First-principles data

## Na6LiCuS4 [C2/m, #12]
DFT (PBE) results
lowest optical phonon at the zone centre (negative if imaginary): 30.60 cm⁻¹

## AsB3O6 [C2, #5]
DFT-LDA results
lowest optical phonon at the zone centre (negative if imaginary): 140.4 cm⁻¹

## Mn2SeSO8 [Amm2, #38]
MACE-MPA-0 (machine-learned potential) results
lowest optical phonon at the zone centre (negative if imaginary): 78.93 cm⁻¹

## C2Si [P3m1, #156], -2.4% biaxial strain in the (0001) plane
DFT (PBE) results
lowest optical phonon at the zone centre (negative if imaginary): 226.1 cm⁻¹
mean electronic relative permittivity: 7.009
long-wavelength refractive index (mean over directions): 2.647
birefringence (extraordinary less ordinary index): 0.011

## Mg2AsI [R3m, #160], on the lattice of Mg2AsBr
PBE+D3(BJ) results
lowest optical phonon at the zone centre (negative if imaginary): 44.40 cm⁻¹

## B2 CoFe [Pm-3m, #221], -2% biaxial strain in the (001) plane
DFT (PBE) results
lowest optical phonon at the zone centre (negative if imaginary): 246.3 cm⁻¹

## Cd2GeSiO6 [R3, #146], +2.4% uniaxial strain along [0001], other dimensions held
DFT (PBEsol) results
lowest optical phonon at the zone centre (negative if imaginary): 103.4 cm⁻¹
mean electronic relative permittivity: 4.551
long-wavelength refractive index (mean over directions): 2.133
birefringence (extraordinary less ordinary index): 0.091

## PrPd2Sb2 [I4/mmm, #139]
MACE-MPA-0 (machine-learned potential) results
lowest optical phonon at the zone centre (negative if imaginary): 26.44 cm⁻¹

## Ca2SSe [P-6m2]
PBE+SOC results
lowest optical phonon at the zone centre (negative if imaginary): 99.76 cm⁻¹

## Cd5S2SeTe2 [R3m], -2.25% uniaxial strain along [0001]
Stillinger-Weber (force field) results
lowest optical phonon at the zone centre (negative if imaginary): 36.45 cm⁻¹

## titanium(IV) oxide [P3221, #154], +0.8% biaxial strain in the (0001) plane
PET-OMAD-S (machine-learned potential) results
lowest optical phonon at the zone centre (negative if imaginary): 40.08 cm⁻¹

## CrCoO3 [R3c, #161]
PET-OMat-S (machine-learned potential) results
remark: not the ground state
lowest optical phonon at the zone centre (negative if imaginary): 239.7 cm⁻¹

## MoSeTe [P63mc, #186]
PET-OMat-S+D3(BJ) (machine-learned potential) results
lowest optical phonon at the zone centre (negative if imaginary): 28.22 cm⁻¹

## Ga2PSb [P3m1, #156], on the lattice of Ga2AsSb
DFT (PBE) results
lowest optical phonon at the zone centre (negative if imaginary): 55.79 cm⁻¹

## Na6SiWO8 [P2, #3]
PET-OMat-S (machine-learned potential) results
lowest optical phonon at the zone centre (negative if imaginary): 72.23 cm⁻¹

## LiScO2 [P63/mmc]
DFT (PBE) results
lowest optical phonon at the zone centre (negative if imaginary): -108.8 cm⁻¹